Computed values

Q: What does PBEsol against the same structure give for Bi₂Pd (space group Pnnm) (compare: structure)?
A: The relative energy ΔE_PBEsol referenced to the lower-energy structure reported for the trial is 59 meV/atom.

Task: estimate the PBEsol against the same structure result for LuTaO4 (space group P21) (compare: structure).
Answer: relative energy ΔE_PBEsol referenced to the lower-energy structure reported for the trial 44 meV/atom

Task: estimate the PBEsol against the same structure result for Y2O3 (space group R-3c) (compare: structure).
Answer: relative energy ΔE_PBEsol referenced to the lower-energy structure reported for the trial 51 meV/atom

Task: estimate the PBEsol against the same structure result for Os₂Sc (space group Fd-3m) (compare: structure).
Answer: relative energy ΔE_PBEsol referenced to the lower-energy structure reported for the trial 70 meV/atom